1. Pt3Pd5 in R-3m: EAM (force field) K_0 257 GPa
2. Al₃CoTi₂ in R3̄m: DFT-PBEsol K_0 141 GPa